Calculated properties

wurtzite Al0.67Sc0.33N doped with 8.33% Ga on the cation sites, (0001) film, 0% biaxial strain, one Al28Sc16Ga4N48 SQS, single-domain | DFT (PBEsol) (remark: not checked against measurements) | 33 component of the piezoelectric stress tensor e: 2.59 C/m2 | 31 component of the piezoelectric stress tensor e: -0.75 C/m2 | 15 component of the piezoelectric stress tensor e: -0.26 C/m2 | e31,f: -2.54 C/m2
polar orthorhombic (Pca21) ZrO2 with Se on 1.56% of the anion sites, stress-free Zr32O63Se cell, monodomain, 1 = long axis, 3 = polarization direction with fluorite as the nonpolar reference | r²SCAN+rVV10 (remark: not checked against measurements) | 33 component of the piezoelectric stress tensor e: -1.68 C/m2 | 31 component of the piezoelectric stress tensor e: -1.68 C/m2 | 32 component of the piezoelectric stress tensor e: -1.94 C/m2 | 15 component of the piezoelectric stress tensor e: -0.27 C/m2 | 24 component of the piezoelectric stress tensor e: 0.75 C/m2
polar Pca2₁ phase of HfO2 with 6.25 cat.% Nd and compensating vacancies on 1.56% of O sites, film orientation (111), biaxial strain -2%, alloy model: one Hf30Nd2O63 SQS, domain state: single, tensor axes: 1 = long axis, 3 = P direction from the fluorite reference | DFT-LDA (remark: not checked against measurements) | 33 component of the piezoelectric stress tensor e: -1.70 C/m2 | 31 component of the piezoelectric stress tensor e: -0.81 C/m2 | 32 component of the piezoelectric stress tensor e: -1.49 C/m2 | 15 component of the piezoelectric stress tensor e: 0.09 C/m2 | 24 component of the piezoelectric stress tensor e: 0.74 C/m2
GaN (wurtzite), Mg content 25% and Ge content 25% of cation sites, zero external stress, random alloy modelled by one Ga24Mg12Ge12N48 SQS, no domain walls | HSE06 hybrid DFT (remark: not checked against measurements) | 33 component of the piezoelectric stress tensor e: 0.93 C/m2 | 31 component of the piezoelectric stress tensor e: -0.42 C/m2 | 15 component of the piezoelectric stress tensor e: -0.28 C/m2 | e31,f: -0.68 C/m2